Relaxed structures from a DFT study of the aqueous cleavage of the Si-O bond of Si(OH)3-OSi(OH)2F (a cluster model of SiO2) by H3PO4; 3 further explicit waters

They can include metastable forms and fragments. Learned potentials proposed many of the starting structures.

The reactants' complex (1 F, 14 H, 13 O, 1 P and 2 Si atoms, singlet), relaxed in B3LYP-D4 in a continuum of water:
31
pbc="F F F"
O 1.813 -1.103 2.814
Si 1.152 0.358 2.578
O 2.031 1.363 1.662
F 1.13 1.028 4.036
O -0.367 0.267 2.03
Si -1.635 -0.6 1.478
O -1.125 -1.656 0.331
O -2.19 -1.435 2.763
O -2.786 0.396 0.913
O 1.739 0.495 -3.264
P 1.181 0.042 -1.855
O 2.235 -0.966 -1.302
O 1.326 1.332 -0.99
O -0.206 -0.508 -1.923
O -0.482 3.068 -1.072
O 1.438 -2.588 0.563
O -2.338 1.189 -1.631
H 1.786 -1.742 2.061
H 1.854 1.376 0.694
H -0.853 -1.274 -0.545
H -2.979 -1.989 2.659
H -2.712 0.718 -0.023
H 1.659 -0.166 -3.974
H 1.93 -1.619 -0.583
H 0.58 2.069 -1.061
H -0.347 3.722 -1.776
H -1.279 2.542 -1.337
H 0.455 -2.516 0.513
H 1.661 -3.527 0.467
H -1.646 0.543 -1.912
H -3.025 1.179 -2.315

The products' complex (1 F, 14 H, 13 O, 1 P and 2 Si atoms, singlet), relaxed in B3LYP-D4 in a continuum of water:
31
pbc="F F F"
O 0.034 3.244 -0.439
Si -1.449 2.762 -0.001
O -2.23 1.803 -1.046
F -2.316 4.113 0.057
O -1.37 2.091 1.487
Si 1.556 0.215 1.087
O 1.719 1.127 -0.245
O 2.984 -0.47 1.448
O 1.031 1.123 2.322
O -0.249 -2.93 -0.625
P -0.702 -1.526 -0.112
O -1.874 -1.916 0.844
O 0.462 -1.001 0.808
O -1.044 -0.554 -1.181
O -3.087 0.083 2.043
O 1.892 -2.805 -2.118
O 2.109 -0.047 -2.543
H 0.739 2.549 -0.435
H -1.851 0.885 -1.141
H 1.885 0.686 -1.138
H 3.052 -1.102 2.18
H 0.152 1.552 2.184
H 0.573 -2.922 -1.215
H -2.354 -1.152 1.295
H -3.206 -0.079 2.993
H 2.068 -1.024 -2.426
H -3.981 0.242 1.694
H 1.825 -3.311 -2.945
H 2.673 -3.163 -1.663
H -2.038 1.397 1.729
H 2.993 0.13 -2.901

An intermediate (1 F, 14 H, 13 O, 1 P and 2 Si atoms, singlet), relaxed in B3LYP-D4 in a continuum of water:
31
pbc="F F F"
O -2.546 -1.162 -1.375
Si -2.45 -0.864 0.213
O -1.899 -2.124 1.089
F -3.949 -0.606 0.714
O -1.604 0.466 0.554
Si -0.112 1.146 0.67
O -0.494 1.311 2.566
O 1.173 0.146 1.024
O 0.021 2.786 0.701
O 1.19 0.625 -3.352
P 0.87 -0.037 -1.979
O 0.008 -1.242 -2.178
O 2.275 -0.406 -1.34
O 0.244 1.04 -1.059
O 2.497 2.855 -3.266
O 0.106 -3.246 -0.248
O -1.06 -1.034 3.544
H -1.667 -1.194 -1.837
H -1.135 -2.628 0.676
H 0.151 1.781 3.121
H 1.345 -0.105 1.942
H 0.294 3.182 -0.14
H 1.717 1.497 -3.314
H -0.73 0.436 3.028
H 2.203 -0.357 -0.352
H 2.146 3.415 -2.555
H 3.43 2.715 -3.033
H 0.194 -2.6 -0.987
H -1.372 -1.553 2.768
H -1.796 -1.048 4.175
H 0.95 -3.197 0.228

An intermediate (1 F, 14 H, 13 O, 1 P and 2 Si atoms, singlet), relaxed in B3LYP-D4 in a continuum of water:
31
pbc="F F F"
O -2.041 0.464 -1.322
Si -1.335 -0.974 -0.989
O -0.92 -1.828 -2.289
F -2.449 -1.89 -0.254
O -0.183 -0.705 0.091
Si 1.159 0.221 0.426
O 0.768 0.15 2.138
O 2.642 -0.542 0.621
O 1.007 1.888 0.407
O 3.026 0.566 -3.428
P 2.301 -0.469 -2.465
O 1.451 -1.336 -3.328
O 3.451 -1.272 -1.733
O 1.55 0.321 -1.386
O -1.781 2.398 0.732
O -3.196 -1.259 2.44
O -1.606 0.766 2.724
H -2.678 0.537 -2.05
H -0.037 -1.659 -2.731
H 1.35 0.671 2.711
H 2.822 -0.898 1.503
H 1.241 2.291 -0.443
H 3.645 1.175 -2.987
H -3.028 -1.651 1.563
H 3.368 -1.138 -0.742
H -2.054 1.839 -0.026
H -0.805 2.449 0.626
H -3.009 -1.969 3.076
H -2.221 -0.039 2.616
H -1.813 1.431 1.973
H -0.623 0.463 2.527
